First-principles data

1. MoWO$_4$ (Pc, #7): DFT-PBE density of states within about 0.4 eV of the Fermi level 0.224 states/eV per atom
2. Cd2ZnS2Se (Cm): DFT (LDA) energy of formation -0.7 eV/atom
3. Mn$_2$STe(11$\bar{2}$0) surface (R3m, #160), film thickness 6.3 Å: DFT-PBE density of states within about 0.2 eV of the Fermi level 0.474 states/eV per atom, spin polarisation near the Fermi level 71.48 %, largest spin moment on one atom 4.312 μB
4. Fe2Co3Ga (P4/mmm), (110) surface, 8.0 Å film: DFT-PBEsol work function 4.9 eV